Formula	Symmetry	Case	Theory	Remark	Result	expt.
SnTe	Pnma	at 3 GPa	rVV10	-	frequency of the lowest Γ-point optical mode (negative values denote imaginary frequencies) 21.43 1/cm	-
monoclinic ordered In₀.₂₅Ga₀.₂₅Al₀.₅Sb₀.₅As₀.₅	Cm	+3.6% uniaxial deformation along [010]	r²SCAN	-	frequency of the lowest Γ-point optical mode (negative values denote imaginary frequencies) 44.48 1/cm	-
orthorhombic InSbS₃	Cmc2₁	+1.2% uniaxial deformation along [010]	rVV10	-	frequency of the lowest Γ-point optical mode (negative values denote imaginary frequencies) 21.29 1/cm	-
trigonal Li₂HfP₂	P3̄m1	-	PBEsol	-	frequency of the lowest Γ-point optical mode (negative values denote imaginary frequencies) 161.7 1/cm	-
trigonal LaPbSbO₆	P312	+2% equibiaxial strain in (112̄0)	PBEsol	-	frequency of the lowest Γ-point optical mode (negative values denote imaginary frequencies) 91.52 1/cm; mean high-frequency relative permittivity 4.519; orientationally averaged refractive index in the long-wavelength limit 2.126	-
tetragonal ordered CdSn₀.₅Si₀.₅P₂	I4̄	+2.4% biaxial strain in (110), no Poisson relaxation	PBEsol	-	frequency of the lowest Γ-point optical mode (negative values denote imaginary frequencies) 62.65 1/cm	-
cubic Ti₃Rh	Fm3̄m	-	HSE06	not the ground state	frequency of the lowest Γ-point optical mode (negative values denote imaginary frequencies) 179.7 1/cm	-
baddeleyite-type titanium dioxide	-	+4.5% shear deformation between [100] and [010]	r²SCAN	-	frequency of the lowest Γ-point optical mode (negative values denote imaginary frequencies) 125.5 1/cm; mean high-frequency relative permittivity 6.869; orientationally averaged refractive index in the long-wavelength limit 2.621	unstrained TiO2 (orthorhombic): refractive index 2.586 (293 K); unstrained TiO2 (rutile, P42/mnm): electronic permittivity 7.3 (square of refractive index)
tetragonal ordered SnS₀.₂Se₀.₈	I4/mmm	-	r²SCAN	-	frequency of the lowest Γ-point optical mode (negative values denote imaginary frequencies) -90.11 1/cm	-
orthorhombic Cd₂SnZn₂Te₅	Imm2	-	MACE-MPA-0 (machine-learned potential)	-	frequency of the lowest Γ-point optical mode (negative values denote imaginary frequencies) 14.92 1/cm	-
trigonal Pb₂LaS₃	P3̄m1	-	PBEsol	-	frequency of the lowest Γ-point optical mode (negative values denote imaginary frequencies) 48.37 1/cm	-
Hf4IrAu	P4/mmm	-	HSE06	-	frequency of the lowest Γ-point optical mode (negative values denote imaginary frequencies) 63.62 1/cm	-